Calculated properties

Q: What does DFT-HSE06 give for Sr$_{2}$MgN$_{2}$ [I4/m, no. 87]?
A: The calculated smallest direct gap is 0.17 eV.

Q: What does DFT-HSE06 give for Bi$_{5}$Ir$_{3}$Mo$_{12}$O$_{48}$ [P1, no. 1]?
A: The calculated smallest direct gap is 3.03 eV.

Task: estimate the DFT-HSE06 result for CoSbS$_{3}$ [Pnma, no. 62].
Answer: calculated smallest direct gap 1.67 eV

Task: estimate the DFT-HSE06 result for CaMoS$_{4}$ [C2/m, no. 12].
Answer: calculated smallest direct gap 2.00 eV